Computed values

Al2Sc2Y3N7 (space group I4/mmm, No. 139) was studied in hybrid DFT (HSE06), where its cell volume per atom equals 12.2 Å³ per atom.
Within optB86b-vdW, KGeO6I (space group P312, No. 149) (+2.4% uniaxial deformation along [1-100]) is found to have a cell volume per atom of 15.0 Å³ per atom.